compound, symmetry, functional, result
SrTe4Y2, "Pnma, no. 62", "the study of doping limits (r2SCAN+rVV10, against HSE06's band edges)", VBM-referenced Fermi energy at the hole-doping limit -0.23 eV; n-type doping limit below the conduction band minimum -0.38 eV
FNa3Se, "Pm-3m, no. 221", "the study of doping limits (r2SCAN, against HSE06's band edges)", VBM-referenced Fermi energy at the hole-doping limit -0.10 eV; n-type doping limit below the conduction band minimum 0.12 eV
Au2O3Si, "P41, no. 76", "the study of doping limits (r2SCAN, against HSE06's band edges)", VBM-referenced Fermi energy at the hole-doping limit -0.21 eV; n-type doping limit below the conduction band minimum 1.83 eV
GeSi3, "I-42d, no. 122", "the study of doping limits (r2SCAN+rVV10, against HSE06's band edges)", VBM-referenced Fermi energy at the hole-doping limit -1.45 eV; n-type doping limit below the conduction band minimum -1.02 eV
As2CaIn2, "R-3m, no. 166", "the study of doping limits (r2SCAN, against HSE06's band edges)", VBM-referenced Fermi energy at the hole-doping limit -1.22 eV; n-type doping limit below the conduction band minimum -0.31 eV
I6InSc, "P-31m, no. 162", "the study of doping limits (r2SCAN+rVV10, against HSE06's band edges)", "VBM-referenced Fermi energy at the hole-doping limit 0.05 eV; n-type doping limit below the conduction band minimum -0.10 eV; higher of the two doping limits, each measured into the gap from its band edge 0.05 eV"
InLiMg14S15Se, "P4mm, no. 99", "the study of doping limits (r2SCAN, against HSE06's band edges)", VBM-referenced Fermi energy at the hole-doping limit 1.12 eV; n-type doping limit below the conduction band minimum 1.12 eV; doping limit (lesser of n-type and p-type) 1.12 eV
Ag2CuPSe4, "I-4, no. 82", "the study of doping limits (r2SCAN, against HSE06's band edges)", VBM-referenced Fermi energy at the hole-doping limit -0.14 eV; n-type doping limit below the conduction band minimum 0.74 eV